When a free-standing 1.91 nm thick (100) film of OsSi (Pm-3m) (13 atomic layers, both faces Si-terminated, 300 K, current along [010]) is calculated with PBEsol + non-self-consistent spin-orbit coupling on rescaled r2SCAN geometries (remark: not checked against measurements; functionals differ widely on its moments; run without spin, though it may be magnetic), the width-normalized ballistic conductance at ΔEF = -0.2 eV is 15.1 G₀/nm, the width-normalized ballistic conductance at ΔEF = -0.1 eV is 15.7 G₀/nm, the width-normalized ballistic conductance at ΔEF = +0.1 eV is 14.1 G₀/nm and the width-normalized ballistic conductance at ΔEF = +0.2 eV is 11.4 G₀/nm. When an isolated 1.91 nm thick (001) slab of orthorhombic RhSi (#62) (24 atomic layers thick, terminated on each side by Si 0.93 Å above the next Rh plane before relaxation, current in the [010] direction at 300 K) is calculated with RPBE on rescaled r2SCAN geometries (remark: not checked against measurements), the ballistic conductance per unit width is 9.82 G₀/nm, the ballistic conductance per unit cross-sectional area is 0.393 ×10¹⁵ S/m², the area-normalized ballistic conductance relative to bulk is 1.08 and the conductivity ratio σ/σ_bulk assuming equal, constant relaxation times is 1.01. When a free-standing 0.39 nm thick (0001) film of Al3Ir (P63/mmc) (3 atomic layers, both faces Al-terminated and cut 1.32 Å above the next Al/Ir layer, 300 K, current along [1-100]) is calculated with RPBE on rescaled r2SCAN geometries (remark: not checked against measurements; very sensitive to the Fermi level; run without spin, though it may be magnetic), the width-normalized ballistic conductance at ΔEF = -0.2 eV is 2.23 G₀/nm, the width-normalized ballistic conductance at ΔEF = -0.1 eV is 2.34 G₀/nm, the width-normalized ballistic conductance at ΔEF = +0.1 eV is 5.29 G₀/nm and the width-normalized ballistic conductance at ΔEF = +0.2 eV is 4.47 G₀/nm. When an isolated 0.65 nm thick (11-20) slab of hexagonal MoP (#187) (4 layers of atoms, upper face decorated with ordered oxygen adatoms (5.6 nm⁻²), J ∥ [1-100], T = 300 K) is calculated with r²SCAN (remark: not checked against measurements; a lower magnetic state may have been missed; magnetic here, unlike the bulk, perhaps spuriously; functionals differ widely on its moments; very sensitive to the Fermi level; another spin state competes), the width-normalized ballistic conductance at ΔEF = -0.2 eV is 2.26 G₀/nm, the width-normalized ballistic conductance at ΔEF = -0.1 eV is 1.11 G₀/nm, the width-normalized ballistic conductance at ΔEF = +0.1 eV is 2.29 G₀/nm and the width-normalized ballistic conductance at ΔEF = +0.2 eV is 2.91 G₀/nm. When an isolated 0.8 nm thick (10-10) slab of trigonal Al3Pd2 (#164) (7 atomic layers thick, Al-terminated top and bottom, current in the [1-210] direction at 300 K) is calculated with RPBE on rescaled r2SCAN geometries (remark: not checked against measurements), the ballistic conductance per unit width is 4.79 G₀/nm, the ballistic conductance per unit cross-sectional area is 0.456 ×10¹⁵ S/m², the area-normalized ballistic conductance relative to bulk is 0.835 and the conductivity ratio σ/σ_bulk assuming equal, constant relaxation times is 0.632. We ran PBEsol + non-self-consistent spin-orbit coupling on rescaled r2SCAN geometries on an isolated 1.5 nm thick (100) slab of cubic AlNb3 (#223) (slab of 11 atomic layers with two Al/Nb-terminated surfaces, conduction at 300 K along the in-plane <100> axis of higher conductivity) (remark: not checked against measurements; functionals differ widely on its moments) and found that its width-normalized ballistic conductance at ΔEF = -0.2 eV is 7.98 G₀/nm, its width-normalized ballistic conductance at ΔEF = -0.1 eV is 7.47 G₀/nm, its width-normalized ballistic conductance at ΔEF = +0.1 eV is 6.73 G₀/nm and its width-normalized ballistic conductance at ΔEF = +0.2 eV is 6.64 G₀/nm. We ran GGA-PBEsol on an isolated 2.94 nm thick (100) slab of cubic Ni (#225) (17 atomic layers thick, [011] transport direction, T = 300 K) (remark: not checked against measurements) and found that its width-normalized ballistic conductance at ΔEF = -0.2 eV is 58.1 G₀/nm, its width-normalized ballistic conductance at ΔEF = -0.1 eV is 60.1 G₀/nm, its width-normalized ballistic conductance at ΔEF = +0.1 eV is 62.4 G₀/nm and its width-normalized ballistic conductance at ΔEF = +0.2 eV is 54.7 G₀/nm. We ran PBEsol on rescaled r2SCAN geometries on an isolated 1.09 nm thick (112) slab of tetragonal NbP (#109) (10 atomic planes, asymmetric terminations, Nb-terminated upper surface with an ordered array of 3.4 O adatoms per nm², 300 K, current parallel to [11-1]) (remark: not checked against measurements) and found that its ballistic conductance per unit width is 2.29 G₀/nm, its ballistic conductance per unit cross-sectional area is 0.164 ×10¹⁵ S/m², its area-normalized ballistic conductance relative to bulk is 4.25 and its conductivity ratio σ/σ_bulk assuming equal, constant relaxation times is 2.28. When an isolated 0.71 nm thick (001) slab of orthorhombic TiSi2 (#63) (4 atomic layers thick, [1-10] transport direction, T = 300 K) is calculated with RPBE on rescaled r2SCAN geometries (remark: not checked against measurements), the ballistic conductance per unit width is 5.19 G₀/nm, the ballistic conductance per unit cross-sectional area is 0.559 ×10¹⁵ S/m², the area-normalized ballistic conductance relative to bulk is 2.35 and the conductivity ratio σ/σ_bulk assuming equal, constant relaxation times is 2.90. We ran r²SCAN on an isolated 0.73 nm thick (100) slab of cubic AlPt (#198) (6-atomic-layer slab, both sides Al/Pt-terminated and cleaved 0.92 Å above the next Al/Pt plane, top side covered by an ordered H overlayer (4.2 atoms nm⁻²), at 300 K, current parallel to the less conductive in-plane <100> axis) (remark: not checked against measurements) and found that its ballistic conductance per unit width is 2.99 G₀/nm, its ballistic conductance per unit cross-sectional area is 0.316 ×10¹⁵ S/m², its area-normalized ballistic conductance relative to bulk is 1.56, its conductivity ratio σ/σ_bulk assuming equal, constant relaxation times is 1.38 and its ballistic conductance normalised by that of the bare film for the same transport direction is 0.680. When an isolated 1.14 nm thick (110) slab of cubic Cu (#225) (9 layers of atoms, upper face decorated with ordered fluorine adatoms (5.5 nm⁻²), J ∥ [1-10], T = 300 K) is calculated with RPBE on rescaled r2SCAN geometries (remark: not checked against measurements), the width-normalized ballistic conductance at ΔEF = -0.2 eV is 11.1 G₀/nm, the width-normalized ballistic conductance at ΔEF = -0.1 eV is 12.7 G₀/nm, the width-normalized ballistic conductance at ΔEF = +0.1 eV is 11.5 G₀/nm and the width-normalized ballistic conductance at ΔEF = +0.2 eV is 11.0 G₀/nm. When a free-standing 0.21 nm thick (110) film of AuAl2 (Fm-3m) (1 atomic layer, 300 K, current along [1-10]) is calculated with r²SCAN (remark: not checked against measurements), the width-normalized ballistic conductance at ΔEF = -0.2 eV is 3.89 G₀/nm, the width-normalized ballistic conductance at ΔEF = -0.1 eV is 4.26 G₀/nm, the width-normalized ballistic conductance at ΔEF = +0.1 eV is 4.76 G₀/nm and the width-normalized ballistic conductance at ΔEF = +0.2 eV is 4.69 G₀/nm. When an isolated 0.69 nm thick (010) slab of orthorhombic PdSi (#62) (4 atomic layers thick, [100] transport direction, T = 300 K) is calculated with PBEsol on rescaled r2SCAN geometries (remark: not checked against measurements), the width-normalized ballistic conductance at ΔEF = -0.2 eV is 4.52 G₀/nm, the width-normalized ballistic conductance at ΔEF = -0.1 eV is 5.09 G₀/nm, the width-normalized ballistic conductance at ΔEF = +0.1 eV is 5.00 G₀/nm and the width-normalized ballistic conductance at ΔEF = +0.2 eV is 4.78 G₀/nm. When an isolated 0.8 nm thick (100) slab of tetragonal Al2Cu (#140) (8 atomic layers, Al termination on both faces, as-cut d12 = 1.09 Å to the subsurface Al layer, ordered Cl overlayer on the top face, coverage 3.5 atoms nm⁻², T = 300 K, I ∥ [010]) is calculated with PBEsol on rescaled r2SCAN geometries (remark: not checked against measurements), the ballistic conductance per unit width is 8.38 G₀/nm, the ballistic conductance per unit cross-sectional area is 0.810 ×10¹⁵ S/m², the area-normalized ballistic conductance relative to bulk is 0.849, the conductivity ratio σ/σ_bulk assuming equal, constant relaxation times is 0.707 and the ballistic conductance normalised by that of the bare film for the same transport direction is 1.06. We ran PBEsol on rescaled r2SCAN geometries on a free-standing 3.08 nm thick (001) film of Pt2Si (I4/mmm) (21 atomic layers, both faces Si-terminated, 300 K, current along [010]) (remark: not checked against measurements) and found that its ballistic conductance per unit width is 14.7 G₀/nm, its ballistic conductance per unit cross-sectional area is 0.371 ×10¹⁵ S/m², its area-normalized ballistic conductance relative to bulk is 0.742 and its conductivity ratio σ/σ_bulk assuming equal, constant relaxation times is 0.521. We ran PBEsol on rescaled r2SCAN geometries on a free-standing 2.48 nm thick (010) film of ZrSi2 (Cmcm) (16 atomic layers, both faces Si-terminated and cut 2.14 Å above the next Zr layer, 300 K, current along [001]) (remark: not checked against measurements) and found that its width-normalized ballistic conductance at ΔEF = -0.2 eV is 15.6 G₀/nm, its width-normalized ballistic conductance at ΔEF = -0.1 eV is 15.4 G₀/nm, its width-normalized ballistic conductance at ΔEF = +0.1 eV is 12.9 G₀/nm and its width-normalized ballistic conductance at ΔEF = +0.2 eV is 12.3 G₀/nm. We ran RPBE on rescaled r2SCAN geometries on an isolated 3.16 nm thick (010) slab of orthorhombic HfSi2 (#63) (21 atomic layers thick, terminated on each side by Si 2.10 Å above the next Hf plane before relaxation, current in the [001] direction at 300 K) (remark: not checked against measurements) and found that its width-normalized ballistic conductance at ΔEF = -0.2 eV is 17.9 G₀/nm, its width-normalized ballistic conductance at ΔEF = -0.1 eV is 17.4 G₀/nm, its width-normalized ballistic conductance at ΔEF = +0.1 eV is 17.8 G₀/nm and its width-normalized ballistic conductance at ΔEF = +0.2 eV is 19.8 G₀/nm. We ran RPBE on rescaled r2SCAN geometries on a free-standing 1.08 nm thick (0001) film of Os (P63/mmc) (5 atomic layers, with 7.7 O atoms/nm² adsorbed in an ordered layer on the top face, 300 K, current along [1-100]) (remark: not checked against measurements) and found that its ballistic conductance per unit width is 16.5 G₀/nm, its ballistic conductance per unit cross-sectional area is 1.18 ×10¹⁵ S/m², its area-normalized ballistic conductance relative to bulk is 1.05, its conductivity ratio σ/σ_bulk assuming equal, constant relaxation times is 0.745 and its ballistic conductance normalised by that of the bare film for the same transport direction is 0.763. We ran RPBE on rescaled r2SCAN geometries on an isolated 1.83 nm thick (100) slab of cubic ScAl2 (#227) (N = 19 layers, Al-terminated both sides, T = 300 K, current along the poorer-conducting in-plane <110> axis) (remark: not checked against measurements) and found that its ballistic conductance per unit width is 8.36 G₀/nm, its ballistic conductance per unit cross-sectional area is 0.350 ×10¹⁵ S/m², its area-normalized ballistic conductance relative to bulk is 0.657 and its conductivity ratio σ/σ_bulk assuming equal, constant relaxation times is 0.463. We ran PBEsol on rescaled r2SCAN geometries on a free-standing 1.83 nm thick (101) film of Al3Ti (I4/mmm) (D022 structure, 21 atomic layers, both faces Al-terminated and cut 0.87 Å above the next Al layer, 300 K, current along [1-1-1]) (remark: not checked against measurements) and found that its ballistic conductance per unit width is 9.29 G₀/nm, its ballistic conductance per unit cross-sectional area is 0.393 ×10¹⁵ S/m², its area-normalized ballistic conductance relative to bulk is 0.765 and its conductivity ratio σ/σ_bulk assuming equal, constant relaxation times is 0.605. We ran PBEsol on rescaled r2SCAN geometries on an isolated 2.95 nm thick (001) slab of tetragonal NbAs (#109) (20-atomic-layer asymmetric slab, ordered O adsorption on the Nb-terminated top side at 8.3 × 10¹⁴ atoms/cm², 300 K, conduction along the low-conductance in-plane <100> axis) (remark: not checked against measurements) and found that its ballistic conductance per unit width is 6.64 G₀/nm, its ballistic conductance per unit cross-sectional area is 0.176 ×10¹⁵ S/m², its area-normalized ballistic conductance relative to bulk is 3.24, its conductivity ratio σ/σ_bulk assuming equal, constant relaxation times is 2.76 and its ballistic conductance normalised by that of the bare film for the same transport direction is 0.747. We ran PBEsol on rescaled r2SCAN geometries on an isolated 0.44 nm thick (110) slab of tetragonal Al3Os2 (#139) (2 atomic layers thick, [1-10] transport direction, T = 300 K) (remark: not checked against measurements) and found that its ballistic conductance per unit width is 2.47 G₀/nm, its ballistic conductance per unit cross-sectional area is 0.436 ×10¹⁵ S/m², its area-normalized ballistic conductance relative to bulk is 0.752 and its conductivity ratio σ/σ_bulk assuming equal, constant relaxation times is 0.293. We ran RPBE on rescaled r2SCAN geometries on an isolated 0.59 nm thick (001) slab of tetragonal TaAs (#109) (4-atomic-layer asymmetric slab, ordered N adsorption on the Ta-terminated top side at 8.4 × 10¹⁴ atoms/cm², 300 K, conduction along the high-conductance in-plane <100> axis) (remark: not checked against measurements) and found that its width-normalized ballistic conductance at ΔEF = -0.2 eV is 5.98 G₀/nm, its width-normalized ballistic conductance at ΔEF = -0.1 eV is 8.22 G₀/nm, its width-normalized ballistic conductance at ΔEF = +0.1 eV is 4.62 G₀/nm and its width-normalized ballistic conductance at ΔEF = +0.2 eV is 3.92 G₀/nm. When a free-standing 0.68 nm thick (111) film of Pt (Fm-3m) (3 atomic layers, with 7.5 Cl atoms/nm² adsorbed in an ordered layer on the top face, 300 K, current along [1-21]) is calculated with RPBE on rescaled PBEsol geometries (remark: not checked against measurements; the adsorbed atoms are so close that they probably repel and overlap), the width-normalized ballistic conductance at ΔEF = -0.2 eV is 13.3 G₀/nm, the width-normalized ballistic conductance at ΔEF = -0.1 eV is 13.9 G₀/nm, the width-normalized ballistic conductance at ΔEF = +0.1 eV is 12.2 G₀/nm and the width-normalized ballistic conductance at ΔEF = +0.2 eV is 10.9 G₀/nm.